1. monoclinic Hf3Cd2O8 (space group C2/m): r²SCAN theoretical density 8.183 g cm⁻³, average distance from each atom to its closest neighbor 2.082 Å, cell parameter a 10.74 Å, unit-cell parameter b 6.380 Å, length of lattice vector c 5.450 Å, conventional unit cell angle β 105.2 degrees
2. rhombohedral C4Cl3CoO4Pb (space group R3): HSE06+D3 theoretical density 2.894 g cm⁻³, average distance from each atom to its closest neighbor 1.585 Å, cell parameter a 10.11 Å, length of lattice vector c 9.421 Å, mean Pb-site bond distance (CN = 4) 2.471 Å
3. rhombohedral ordered InP0.2Sb0.8 (space group R3m): r²SCAN theoretical density 5.454 g cm⁻³, average distance from each atom to its closest neighbor 2.750 Å, cell parameter a 4.546 Å, length of lattice vector c 55.73 Å, mean P-site bond distance (CN = 4) 2.676 Å
4. FeAs (space group P63/mmc): GGA-PBEsol (remark: not the ground state) theoretical density 8.043 g cm⁻³, average distance from each atom to its closest neighbor 2.399 Å, cell parameter a 3.587 Å, length of lattice vector c 4.846 Å, mean Fe-site bond distance (CN = 8) 2.405 Å [experiment: FeAs (Pnma): density = 7.83 g/cm³]
5. trigonal Sn4CoAuPd2 (space group P-3m1): r²SCAN theoretical density 9.875 g cm⁻³, average distance from each atom to its closest neighbor 2.661 Å, cell parameter a 4.108 Å, length of lattice vector c 10.86 Å, mean Co-site bond distance (CN = 8) 2.623 Å
6. KGdRu2O6 (space group P4/mmm): GGA-PBEsol theoretical density 7.036 g cm⁻³, average distance from each atom to its closest neighbor 2.077 Å, cell parameter a 3.932 Å, length of lattice vector c 7.548 Å, mean Gd-site bond distance (CN = 12) 2.620 Å
7. In4BAs4Sb (space group R3m): r²SCAN theoretical density 5.500 g cm⁻³, average distance from each atom to its closest neighbor 2.534 Å, cell parameter a 4.224 Å, length of lattice vector c 52.27 Å, mean In-site bond distance (CN = 4) 2.641 Å
8. rhombohedral V6NO (space group R-3): r²SCAN theoretical density 6.175 g cm⁻³, average distance from each atom to its closest neighbor 1.963 Å, cell parameter a 4.786 Å, length of lattice vector c 13.65 Å, mean V-site bond distance (CN = 2) 1.973 Å
9. trigonal Ga3InN3Sb (space group P3m1): GGA-PBEsol theoretical density 6.216 g cm⁻³, average distance from each atom to its closest neighbor 2.070 Å, cell parameter a 3.258 Å, length of lattice vector c 14.18 Å, mean N-site bond distance (CN = 4) 2.019 Å
10. monoclinic NiCoZr4Ge2Si2 (space group Cm): r²SCAN theoretical density 6.954 g cm⁻³, average distance from each atom to its closest neighbor 2.491 Å, cell parameter a 9.997 Å, unit-cell parameter b 3.887 Å, length of lattice vector c 9.570 Å, conventional unit cell angle β 118.6 degrees
11. monoclinic V2WS2Se4 (space group Cm): r2SCAN+D3(BJ) theoretical density 6.455 g cm⁻³, average distance from each atom to its closest neighbor 2.412 Å, cell parameter a 15.60 Å, unit-cell parameter b 3.262 Å, length of lattice vector c 7.245 Å, conventional unit cell angle β 111.7 degrees
12. orthorhombic ZnNb4 (space group Fmmm): r²SCAN theoretical density 8.393 g cm⁻³, average distance from each atom to its closest neighbor 2.769 Å, cell parameter a 3.398 Å, unit-cell parameter b 4.372 Å, length of lattice vector c 23.28 Å, mean Zn-site bond distance (CN = 14) 2.967 Å
13. Hf2Ir3Ni4 (space group C2/m): GGA-PBEsol theoretical density 15.12 g cm⁻³, average distance from each atom to its closest neighbor 2.508 Å, cell parameter a 5.008 Å, unit-cell parameter b 8.667 Å, length of lattice vector c 6.190 Å, conventional unit cell angle β 107.2 degrees
14. hexagonal AlGa5Ba5 (space group P-6m2): r²SCAN theoretical density 5.066 g cm⁻³, average distance from each atom to its closest neighbor 3.123 Å, cell parameter a 6.115 Å, length of lattice vector c 10.75 Å, mean Al-site bond distance (CN = 5) 3.549 Å
15. rhombohedral GaAlSc5N7 (space group R3m): r²SCAN theoretical density 4.642 g cm⁻³, average distance from each atom to its closest neighbor 2.194 Å, cell parameter a 3.123 Å, length of lattice vector c 53.32 Å, mean Al-site bond distance (CN = 6) 2.124 Å
16. hexagonal Co3U2Si (space group P63/mmc): GGA-PBEsol theoretical density 13.84 g cm⁻³, average distance from each atom to its closest neighbor 2.461 Å, cell parameter a 5.037 Å, length of lattice vector c 7.436 Å, mean Co-site bond distance (CN = 12) 2.648 Å [experiment: a = 5.139, c = 7.585 Å (MgZn2 type)]